DFT results

a free-standing (11-20) film of 7 cation layers cut from hexagonal (P-3m1) La2O3, indexed on a 3.9 × 3.9 × 6.1 Å cell, bare
functional: r²SCAN+rVV10
remark: not checked against measurements
effective coordination number in cation layer 1 (counted from the surface, mean of both faces): 4.1
effective coordination number in cation layer 2 (counted from the surface, mean of both faces): 6.4
effective coordination number in cation layer 3 (counted from the surface, mean of both faces): 6.1
effective coordination number in cation layer 4 (counted from the surface, mean of both faces): 5.7